* rutile SnO2, tin vacancy, charge -1, spin 1/2, about C1 symmetry, nucleus: Sn with 6 O at 1.92 to 2.25 Å, 3.0 Å from the atom with the most spin: DD-PBE0 on HSE06 geometries (remark: the state is in doubt; the isotropic part lacks core polarization) isotropic ¹¹⁹Sn hyperfine coupling a 58.6 MHz, axial ¹¹⁹Sn hyperfine coupling b (A∥ = a + 2b) 2.16 MHz